First-principles data

[RPBE on r2SCAN+rVV10 geometries] a shorted capacitor of polar (Pca21) Hf0.5Zr0.5O2 (001) between Ta-ended TaN(111) electrodes, 8 cation planes thick, ordered alloy, rock-salt TaN strained to fit the film, abrupt single-domain model, polarization counted from cubic fluorite, with 1/2 H added for each outermost cation at its top interface (remark: not checked against measurements; an electrode reconstructed; such voltages were far off in lab checks, mostly with the wrong sign): built-in voltage Vbi (top minus bottom electron barrier, D = 0) = -0.40 V
[LDA on r2SCAN+rVV10 geometries] a shorted capacitor of polar (Pca21) HfO2 (001) between Ti-ended TiN(111) electrodes, 8 cation planes thick, rock-salt TiN strained to fit the film, abrupt single-domain model, polarization counted from cubic fluorite, with 1/2 O added for each outermost cation at its top interface (remark: not checked against measurements; such voltages were far off in lab checks, mostly with the wrong sign): built-in voltage Vbi (top minus bottom electron barrier, D = 0) = -0.21 V
[LDA on r2SCAN+rVV10 geometries] ferroelectric Pca2_1 Hf0.5Zr0.5O2(001) film sandwiched between Ti-terminated TiN(111) electrodes under short-circuit conditions, 8 cation planes thick, ordered alloy, rock-salt TiN strained to fit the film, abrupt single-domain model, polarization counted from cubic fluorite, with Al in place of the metal of the electrode's first plane at its top interface (remark: not checked against measurements; electrons in the film probably pin an interface's barrier; such voltages were far off in lab checks, mostly with the wrong sign): built-in voltage Vbi (top minus bottom electron barrier, D = 0) = -0.15 V
[PBEsol on r2SCAN+rVV10 geometries] ferroelectric o-phase (Pca21) ZrO2 (111) layer between two grounded Ru (0001) contacts, 6 cation planes thick, hcp Ru strained to fit the film, abrupt single-domain model, polarization counted from cubic fluorite, with 1 O added for each outermost cation at its top interface (remark: not checked against measurements; such voltages were far off in lab checks, mostly with the wrong sign): built-in voltage Vbi (top minus bottom electron barrier, D = 0) = 0.43 V
[RPBE on r2SCAN+rVV10 geometries] short-circuited metal-insulator-metal stack (metal: Mo(110), insulator: wurtzite Al0.67Sc0.33N(0001)), 8 cation planes thick, ordered alloy with zigzag chains of the rarer cation, bcc Mo strained to fit the film, abrupt single-domain model, with 1/3 N removed and 1/3 O added for each outermost cation at its top interface (remark: not checked against measurements; such voltages were far off in lab checks, mostly with the wrong sign): built-in voltage Vbi (top minus bottom electron barrier, D = 0) = -0.24 V
[LDA on r2SCAN+rVV10 geometries] ferroelectric o-phase (Pca21) Hf0.5Zr0.5O2 (001) layer between two grounded Mo (110) contacts, 8 cation planes thick, ordered alloy, bcc Mo strained to fit the film, abrupt single-domain model, polarization counted from cubic fluorite, with Ti in place of all the outermost cations at its top interface (remark: not checked against measurements; such voltages were far off in lab checks, mostly with the wrong sign): built-in voltage Vbi (top minus bottom electron barrier, D = 0) = 0.08 V
[RPBE on r2SCAN+rVV10 geometries] short-circuited Cr(001)/PbTiO3(001)/Cr(001) capacitor with a tetragonal P4mm film, 16 cation planes thick, ending in TiO2 below and PbO above, bcc Cr strained to fit the film, abrupt single-domain model (remark: not checked against measurements; carriers spilled into the film in r2SCAN+rVV10, so barriers and fields reflect a pinned band edge, not the interface; sensitive to the k-mesh; such voltages were far off in lab checks, mostly with the wrong sign): built-in voltage Vbi (top minus bottom electron barrier, D = 0) = -0.17 V
[r2SCAN+rVV10] short-circuited metal-insulator-metal stack (metal: W(110), insulator: wurtzite Al0.67Sc0.33N(0001)), 8 cation planes thick, ordered alloy with zigzag chains of the rarer cation, bcc W strained to fit the film, abrupt single-domain model, with 1/3 N removed for each outermost cation at its top interface (remark: not checked against measurements; such voltages were far off in lab checks, mostly with the wrong sign): built-in voltage Vbi (top minus bottom electron barrier, D = 0) = -0.18 V
[TASK on r2SCAN+rVV10 geometries] ferroelectric o-phase (Pca21) Hf0.5Zr0.5O2 (111) layer between two grounded Ru (0001) contacts, 6 cation planes thick, ordered alloy, hcp Ru strained to fit the film, abrupt single-domain model, polarization counted from cubic fluorite, with Ta in place of the metal of the electrode's first plane at its top interface (remark: not checked against measurements; an electrode reconstructed; such voltages were far off in lab checks, mostly with the wrong sign): built-in voltage Vbi (top minus bottom electron barrier, D = 0) = -0.69 V
[TASK on r2SCAN+rVV10 geometries] short-circuited Al(001)/PbTiO3(001)/Al(001) capacitor with a tetragonal P4mm film, 16 cation planes thick, TiO2 bottom and PbO top terminations, fcc Al coherently strained to the film, atomically sharp monodomain model (remark: not checked against measurements; carriers spilled into the film in r2SCAN+rVV10, so barriers and fields reflect a pinned band edge, not the interface; an electrode reconstructed; sensitive to the k-mesh; such voltages were far off in lab checks, mostly with the wrong sign): built-in voltage Vbi (top minus bottom electron barrier, D = 0) = 0.77 V
[LDA on r2SCAN+rVV10 geometries] short-circuited Pt(111)/Hf0.5Zr0.5O2(111)/Pt(111) capacitor with the film in the ferroelectric Pca2_1 phase, 6 cation planes thick, ordered alloy, fcc Pt strained to fit the film, abrupt single-domain model, polarization counted from cubic fluorite, with La in place of all the outermost cations and 1/2 O removed for each outermost cation at its top interface (remark: not checked against measurements; an electrode reconstructed; such voltages were far off in lab checks, mostly with the wrong sign): built-in voltage Vbi (top minus bottom electron barrier, D = 0) = 0.81 V
[RPBE on r2SCAN+rVV10 geometries] a shorted capacitor of polar (Pca21) Hf0.5Zr0.5O2 (001) between O-ended IrO2(100) electrodes, 8 cation planes thick, ordered alloy, rutile IrO2 strained to fit the film, abrupt single-domain model, polarization counted from cubic fluorite, with 1/2 N added for each outermost cation at its top interface (remark: not checked against measurements; an electrode reconstructed; such voltages were far off in lab checks, mostly with the wrong sign): built-in voltage Vbi (top minus bottom electron barrier, D = 0) = 0.38 V
[PBEsol on r2SCAN+rVV10 geometries] ferroelectric o-phase (Pca21) Hf0.5Zr0.5O2 (001) layer between two grounded W (110) contacts, 8 cation planes thick, ordered alloy, bcc W strained to fit the film, abrupt single-domain model, polarization counted from cubic fluorite, with Nb in place of all the outermost cations and 1/2 O added for each outermost cation at its top interface (remark: not checked against measurements; such voltages were far off in lab checks, mostly with the wrong sign): built-in voltage Vbi (top minus bottom electron barrier, D = 0) = -0.07 V